Computed values

formula	space group	functional	remark	formation energy per atom [eV atom⁻¹]	observed
B2 Cu2 S1 Te3	C2, #5	WC	doubtful: it includes the strain energy of another functional's geometry	0.07	-
Al7As4Sb3	R3m	PET-OMat-S+D3(BJ) (machine-learned potential)	-	-0.22	-
Ir1 Pt2 Zn1	P4/mmm, #123	DFT (PBEsol)	-	-0.15	-
Pd1 V4	Fmmm, #69	vdW-DF3-opt2	-	-0.09	-
Ca2 Li1 O1 P1	P4/mmm, #123	DFT-LDA	-	-2.04	-
Ir2 Ta1 Ti1	Pm, #6	SG4	-	-0.69	-
In1 O6 Sn1 Sr1 Y1	R3, #146	SOGGA	doubtful: it includes the strain energy of another functional's geometry	-2.38	-
Ca2 Y1 Zn3	P4/mmm, #123	MS-B86bl	-	-0.25	-
Ag2SiSe3	Cmc21	HSE06 hybrid DFT	-	-0.36	-
Ga2 La1 Ni2	I4/mmm, #139	DFT-LDA	-	-0.55	-
H1 Mg2 N1	R-3m, #166	r2SCAN meta-GGA	-	-0.64	-
orthorhombic antimony selenide	-	r2SCAN+rVV10	-	-0.29	formation enthalpy -30.5 kcal/mol (298 K, high-temperature calorimetry)